Calculations on the (210) surface of Pd6Se (Pnma) with r2SCAN meta-GGA yield a work function of 4.84 eV.
With r2SCAN meta-GGA, we obtain for the (10-12) surface of CaCuBi (P63/mmc) a work function of 3.47 eV.
With r²SCAN+rVV10, we obtain for the (110) surface of HfRhCu2 (F-43m) a work function of 4.44 eV.
Calculations on the (010) surface of Hf4O (Cmce) with r²SCAN+rVV10 yield a work function of 3.81 eV.
With r²SCAN+rVV10, we obtain for a (10-10)-oriented surface of BiIn2Se (P-3m1, trigonal) a work function of 4.40 eV.
Calculations on a (010)-oriented surface of monoclinic molybdenum dioxide (P21/c, monoclinic) with r2SCAN meta-GGA yield a work function of 5.46 eV. As measured, MoO2 (P21/c) has a work function of 5.9 eV (photoemission spectroscopy).
Calculations on a (011)-oriented surface of NiCoSi2 (P21/m, monoclinic) (no spin) with r2SCAN meta-GGA yield a work function of 4.55 eV.
With r2SCAN meta-GGA, we obtain for a (103)-oriented surface of ordered Ta0.2Nb0.8C (Immm, orthorhombic) a work function of 3.68 eV.
Calculations on the (10-14) surface of Sc2InS (R-3m) with r²SCAN+rVV10 yield a work function of 3.46 eV.
With r2SCAN meta-GGA, we obtain for a (001)-oriented surface of ditantalum boride (I4/m, tetragonal) a work function of 5.16 eV.
With r2SCAN meta-GGA, we obtain for a (221)-oriented surface of A15 SnZr3 a work function of 3.63 eV.
Calculations on a (102)-oriented surface of RhCrTi2 (P4/mmm, tetragonal) with r2SCAN meta-GGA yield a work function of 4.40 eV.
Calculations on the (10-11) surface of GdAl2Si2 (P-3m1) with r2SCAN meta-GGA yield a work function of 3.48 eV.
Calculations on the (001) surface of Mn2FePb3 (Cmmm) with r2SCAN meta-GGA yield a work function of 4.26 eV.
With r²SCAN+rVV10, we obtain for the (101) surface of La5Te7 (C2/m) a work function of 4.04 eV.
Calculations on a (11-23)-oriented surface of Cu3PtMg2 (R-3m, rhombohedral) with r2SCAN meta-GGA yield a work function of 4.15 eV.
Calculations on a (112)-oriented surface of Al5MgLi2 (I4/mmm, tetragonal) with r2SCAN meta-GGA yield a work function of 3.78 eV.
Calculations on the (0001) surface of Y4HfN4 (R-3m) with r2SCAN meta-GGA yield a work function of 4.08 eV.
Calculations on the (001) surface of YScAl (Cmcm) with r²SCAN+rVV10 yield a work function of 3.53 eV.
With r2SCAN meta-GGA, we obtain for a (10-1)-oriented surface of MoNb2Ti3 (P21/m, monoclinic) a work function of 4.53 eV.
Calculations on a (100)-oriented surface of GaBa3O5 (I4/mcm, tetragonal) with r2SCAN meta-GGA yield a work function of 2.51 eV.
Calculations on the (0001) surface of TbB (R-3m) with r²SCAN+D4 yield a work function of 3.76 eV.
With r2SCAN meta-GGA, we obtain for a (111)-oriented surface of Heusler SnPd2Dy a work function of 4.50 eV.
With r2SCAN meta-GGA, we obtain for a (101)-oriented surface of Pd5HfSi (P4/mmm, tetragonal) a work function of 4.41 eV.